DFT results

- BaBi2O6 (space group P-31m), bands: hse06, direction: fastest, kelvin: 150, field: 100, length: 50: ensemble Monte Carlo (on r2SCAN's valleys corrected by HSE06) electron peak velocity v_peak at 150 K 1.77 10⁷ cm/s, E-field to attain 90% of max. electron velocity (150 K) 300 kV/cm, electron drift velocity at 100 kV/cm and 150 K 1.09 10⁷ cm/s, average carrier energy for electrons at 150 K under a 100 kV/cm applied field 0.042 eV, average electron velocity over the first 50 nm at 100 kV/cm and 150 K 1.05 10⁷ cm/s, electron drift mobility in the field direction from Monte Carlo simulation at 150 K 300 cm²/Vs